compound, system, theory, remark, result
W(CH3)2* → W(CH2)(CH3)* + H* on the Si-terminated tetragonal WSi2(112) surface, -, harmonic transition-state theory on r²SCAN+rVV10//rev-vdW-DF2, "the same calculation in rev-vdW-DF2 missed its lab check on barriers; the barrier may be too low, as DFT didn't follow the whole path", lg(k_fwd/s⁻¹) at 200 °C 6.2; lg(k_fwd/s⁻¹) at 300 °C 7.4; lg(k_fwd/s⁻¹) at 400 °C 8.2; base-10 logarithm of the per-site reverse rate constant in s⁻¹ at 300 °C and unit coverages 3.5
N2O* → NO* + N* on Ru(0001), -, harmonic transition-state theory on r²SCAN+rVV10//rev-vdW-DF2, the same calculation in rev-vdW-DF2 missed its lab check on barriers, lg(k_fwd/s⁻¹) at 200 °C 11.9; lg(k_fwd/s⁻¹) at 300 °C 12.1; lg(k_fwd/s⁻¹) at 400 °C 12.2; base-10 logarithm of the per-site reverse rate constant in s⁻¹ at 300 °C and unit coverages -7.6; log₁₀ of the surface reaction probability per collision from the gas phase at 300 °C 0.0
H2O* + F* → HF* + OH* on Mo(321), -, harmonic transition-state theory on rev-vdW-DF2, this method missed its lab check on barriers, log10 of the forward rate constant in site⁻¹ s⁻¹ at 200 °C and unit coverages 6.3; log10 of the forward rate constant in site⁻¹ s⁻¹ at 300 °C and unit coverages 7.3; log10 of the forward rate constant in site⁻¹ s⁻¹ at 400 °C and unit coverages 8.0; base-10 logarithm of the per-site reverse rate constant in s⁻¹ at 300 °C and unit coverages 10.3
conversion of Si2H6* and F* into SiH3SiH2* and HF* over the silicon-terminated (10-11) facet of hexagonal MoSi2, -, harmonic transition-state theory on RPBE//rev-vdW-DF2, -, log10 of the forward rate constant in site⁻¹ s⁻¹ at 200 °C and unit coverages -5.3; log10 of the forward rate constant in site⁻¹ s⁻¹ at 300 °C and unit coverages -2.3; log10 of the forward rate constant in site⁻¹ s⁻¹ at 400 °C and unit coverages -0.1
the reaction Ir(EtCp)(cod)* → Ir(cyclo[C(CHCH3)CHCHCHCH])(cod)* + H* on Ir(111) precovered with 0.6 (EtCp) per nm², "1.61 nm² cell, cod: 1,5-cyclooctadiene", harmonic transition-state theory on RPBE//rev-vdW-DF2, "may be too fast, as any rise to the separated fragments isn't counted; the reactant is unbound in this method, so this means little", lg(k_fwd/s⁻¹) at 200 °C 3.1; lg(k_fwd/s⁻¹) at 300 °C 4.8; lg(k_fwd/s⁻¹) at 400 °C 6.0
"RuO4* → RuO3* + O* on Ru-precovered, Al-terminated RuAl(100) (22.3 Ru/nm²)", 1.07 nm² cell, harmonic transition-state theory on optB88-vdW//rev-vdW-DF2, "the same calculation in rev-vdW-DF2 missed its lab check on clean surfaces' barriers; the program warned about an electronic state; it may split as it lands; the surface itself rearranges; the layer rearranges into a lower form than its reference; the layer is metastable; may be too fast, as any rise to the separated fragments isn't counted", lg(k_fwd/s⁻¹) at 200 °C 3.2; lg(k_fwd/s⁻¹) at 300 °C 5.0; lg(k_fwd/s⁻¹) at 400 °C 6.3
dissociation of adsorbed Al(N(CH3)2)3 into adsorbed Al(N(CH3)2)2 and N(CH3)2 on Al/Ir-terminated IrAl(110), -, harmonic transition-state theory on RPBE//rev-vdW-DF2, -, lg(k_fwd/s⁻¹) at 200 °C 1.9; lg(k_fwd/s⁻¹) at 300 °C 3.7; lg(k_fwd/s⁻¹) at 400 °C 5.0; base-10 logarithm of the per-site reverse rate constant in s⁻¹ at 300 °C and unit coverages 4.1; log₁₀ of the surface reaction probability per collision from the gas phase at 300 °C -6.4
surface reaction CH3CCH(a) → CH3CC(a) + H(a) on the N termination of ε-TaN(10-11), -, harmonic transition-state theory on rev-vdW-DF2, this method missed its lab check on barriers, lg(k_fwd/s⁻¹) at 200 °C 0.9; lg(k_fwd/s⁻¹) at 300 °C 3.2; lg(k_fwd/s⁻¹) at 400 °C 4.8; base-10 logarithm of the per-site reverse rate constant in s⁻¹ at 300 °C and unit coverages 2.4; log₁₀ of the surface reaction probability per collision from the gas phase at 300 °C 0.0
"bond-breaking step CHCO* → CHC* + O* on oxygen-precovered rhodium (111), 6.0 O nm⁻²", 1.01 nm² cell, harmonic transition-state theory on RPBE//rev-vdW-DF2, "the barrier may be too high, as the path starts above the reactants' lowest state; the layer rearranges into a higher form than its reference, and a lower one may exist", lg(k_fwd/s⁻¹) at 200 °C -16.4; lg(k_fwd/s⁻¹) at 300 °C -11.3; lg(k_fwd/s⁻¹) at 400 °C -7.8; base-10 logarithm of the per-site reverse rate constant in s⁻¹ at 300 °C and unit coverages 1.3
"surface reaction SiHCl_ads → SiH_ads + Cl_ads on NiSi(111), Ni/Si termination", -, harmonic transition-state theory on RPBE//rev-vdW-DF2, -, lg(k_fwd/s⁻¹) at 200 °C 7.2; lg(k_fwd/s⁻¹) at 300 °C 8.0; lg(k_fwd/s⁻¹) at 400 °C 8.7; base-10 logarithm of the per-site reverse rate constant in s⁻¹ at 300 °C and unit coverages 1.1
reaction TiI4* + Si* → TiI3* + SiI* on Si-terminated C54-TiSi2(111), -, harmonic transition-state theory on rev-vdW-DF2, this method missed its lab check on barriers; the surface itself rearranges, log10 of the forward rate constant in site⁻¹ s⁻¹ at 200 °C and unit coverages 11.2; log10 of the forward rate constant in site⁻¹ s⁻¹ at 300 °C and unit coverages 11.4; log10 of the forward rate constant in site⁻¹ s⁻¹ at 400 °C and unit coverages 11.5
AlCl3* → AlCl2* + Cl* step on the Al-terminated γ-TiAl(110) slab, -, harmonic transition-state theory on RPBE//rev-vdW-DF2, -, lg(k_fwd/s⁻¹) at 200 °C 10.2; lg(k_fwd/s⁻¹) at 300 °C 10.6; lg(k_fwd/s⁻¹) at 400 °C 11.0; base-10 logarithm of the per-site reverse rate constant in s⁻¹ at 300 °C and unit coverages 11.2; log₁₀ of the surface reaction probability per collision from the gas phase at 300 °C 0.0
reaction IrH(PF3)* → IrH* + PF3* on Si-terminated IrSi(011) (axes b < a < c), -, harmonic transition-state theory on rev-vdW-DF2, "this method missed its lab check on barriers; a much lower path may exist; only an estimate, as no saddle converged", lg(k_fwd/s⁻¹) at 200 °C -8.0; lg(k_fwd/s⁻¹) at 300 °C -4.4; lg(k_fwd/s⁻¹) at 400 °C -1.8; base-10 logarithm of the per-site reverse rate constant in s⁻¹ at 300 °C and unit coverages 4.5
reaction Ti(N(CH3)2)Cl2* → Ti(N(CH3)2)Cl* + Cl* on Al-terminated Al3Ti(110), -, harmonic transition-state theory on rev-vdW-DF2, this method missed its lab check on barriers, lg(k_fwd/s⁻¹) at 200 °C 7.9; lg(k_fwd/s⁻¹) at 300 °C 8.7; lg(k_fwd/s⁻¹) at 400 °C 9.3
"SiH2F_ad → SiHF_ad + H_ad on δ-Ni2Si (100) (Ni-terminated, axes b < a < c)", -, harmonic transition-state theory on RPBE//rev-vdW-DF2, -, lg(k_fwd/s⁻¹) at 200 °C 10.7; lg(k_fwd/s⁻¹) at 300 °C 11.2; lg(k_fwd/s⁻¹) at 400 °C 11.6; base-10 logarithm of the per-site reverse rate constant in s⁻¹ at 300 °C and unit coverages 12.9
the reaction MoOCl3* → MoOCl2* + Cl* on Si-terminated Mo3Si(110), -, harmonic transition-state theory on optB88-vdW//rev-vdW-DF2, the same calculation in rev-vdW-DF2 missed its lab check on barriers, lg(k_fwd/s⁻¹) at 200 °C 11.8; lg(k_fwd/s⁻¹) at 300 °C 12.1; lg(k_fwd/s⁻¹) at 400 °C 12.2; base-10 logarithm of the per-site reverse rate constant in s⁻¹ at 300 °C and unit coverages 9.6; log₁₀ of the surface reaction probability per collision from the gas phase at 300 °C 0.0